DFT results

crystal & symmetry & method & shear modulus [GPa] & Young's modulus E [GPa] & ν & ρ [g/cc] & bulk modulus [GPa] & universal elastic anisotropy index \\
\hline
PbWO₃(SeO₃) & P1̄ & r²SCAN & 27.8 & 71.7 & 0.29 & 7.06 & 48.4 & 2.3 \\